According to r2SCAN+rVV10, orthorhombic Sr3ScP3 (Pnma, No. 62) (at T = 300 K) has a phononic part of the thermal conductivity for heat flow along the crystallographic a axis of 1.5 W/m·K, a lattice thermal conductivity along the b axis of 3.2 W/m·K and a κL along c of 2.0 W/m·K. According to r²SCAN, monoclinic ordered NiGe0.75Si0.25 (P21/m, No. 11) (at T = 600 K) (remark: metallic, and in good metals electrons carry most of the heat; by PBEsol, their part is 69 W/(m K) at 300 K; the lattice part leaves out scattering by electrons, so may be too high) has a phononic part of the thermal conductivity for heat flow along the crystallographic a axis of 3.6 W/m·K, a lattice thermal conductivity along the b axis of 3.0 W/m·K and a κL along c of 2.9 W/m·K. According to r2SCAN+rVV10, tetragonal AuAl5Te8 (P-42m, No. 111) (at T = 300 K) has a lattice contribution to the thermal conductivity of 1.2 W/m·K, an isotopically pure lattice thermal conductivity of 1.2 W/m·K, a κL at 100 nm grain size of 0.95 W/m·K, a lattice thermal diffusivity αL of 0.92 mm²/s, a volumetric specific heat at constant volume of 1.26 MJ/(m³ K) and a heat-capacity-weighted anharmonic phonon linewidth as a percentage of frequency of 2.9. At the r2SCAN+rVV10 level, monoclinic ordered Hf0.5Ti0.5S3 (Pm, No. 6) (at T = 300 K) shows a phononic part of the thermal conductivity for heat flow along the crystallographic a axis of 7.9 W/m·K, a lattice thermal conductivity along the b axis of 15 W/m·K and a κL along c of 1.6 W/m·K. At the r²SCAN level, TiPN3 (Amm2) (at 600 K) shows a lattice contribution to the thermal conductivity of 9.4 W/m·K, an isotopically pure lattice thermal conductivity of 9.5 W/m·K, a κL at 100 nm grain size of 8.3 W/m·K, a lattice thermal diffusivity αL of 3.4 mm²/s, a volumetric specific heat at constant volume of 2.79 MJ/(m³ K) and a heat-capacity-weighted anharmonic phonon linewidth as a percentage of frequency of 3.7. At the r²SCAN level, tetragonal LaPaN2Te (I4mm, No. 107) (at T = 300 K) shows a phononic part of the thermal conductivity for heat flow along the crystallographic a axis of 11 W/m·K, a lattice thermal conductivity along the b axis of 11 W/m·K and a κL along c of 2.1 W/m·K. According to r2SCAN+U, kotoite-type manganese orthoborate (at T = 300 K) has a lattice contribution to the thermal conductivity of 4.2 W/m·K, an isotopically pure lattice thermal conductivity of 4.4 W/m·K, a κL at 100 nm grain size of 3.2 W/m·K, a lattice thermal diffusivity αL of 1.6 mm²/s, a volumetric specific heat at constant volume of 2.69 MJ/(m³ K) and a heat-capacity-weighted anharmonic phonon linewidth as a percentage of frequency of 2.8. According to r²SCAN, monoclinic ordered Sr0.2Ca0.8S (C2/m, No. 12) (at T = 300 K) has a phononic part of the thermal conductivity for heat flow along the crystallographic a axis of 8.5 W/m·K, a lattice thermal conductivity along the b axis of 12 W/m·K and a κL along c of 8.3 W/m·K.